OFR2 gives RhGaSb (F-43m) a density of states within about 0.4 eV of the Fermi level of 0.405 states/eV per atom.

HSE06 predicts that Pd3ZnO6 (Cmmm, No. 65) has a calculated widest gap near the Fermi level of 1.084 eV and a calculated gap between filled and empty levels of 1.084 eV.

LDA predicts that ZrTiVSe6 (Cm, No. 8) (remark: doubtful: it includes the strain energy of another functional's geometry) has a formation energy of -0.98 eV per atom.

HSE12s predicts that the ScZr2Au6 (100) surface (C2/m, No. 12) (film 8.6 angstroms in thickness) (remark: doubtful: it includes the strain energy of another functional's geometry) has a surface energy of 1.82 J/m².